Simulation summary

| Compound | System | Method | Remark | Result |
|---|---|---|---|---|
| the gas-phase reaction SiH2I2 → SiH2I + I | - | r²SCAN-D4//PBE0-D3(BJ) | - | bond dissociation enthalpy (BDE) at 298 K 284.9 kJ mol⁻¹ |
| gas-phase reaction GaMe2(OPh) → GaMe2 + OPh | - | CCSD(T)//PBE0-D3(BJ) | not checked against measurements | bond dissociation enthalpy (BDE) at 298 K 349.3 kJ mol⁻¹ |
| the gas-phase reaction AlMe2(dmae) → AlMe2 + dmae | dmae: 2-dimethylaminoethoxo | CCSD(T)//PBE0-D3(BJ) | not checked against measurements | bond dissociation enthalpy (BDE) at 298 K 589.4 kJ mol⁻¹ |
| gas-phase reaction AsHMe2 → AsMe2 + H | - | ωB97M-V//PBE0-D3(BJ) | - | bond dissociation enthalpy (BDE) at 298 K 299.7 kJ mol⁻¹; Gibbs free energy change of the reaction at 298 K and 1 bar 266 kJ mol⁻¹; Gibbs free energy change of the reaction at 500 K and 1 bar 242 kJ mol⁻¹; Gibbs free energy change of the reaction at 700 K and 1 bar 218 kJ mol⁻¹ |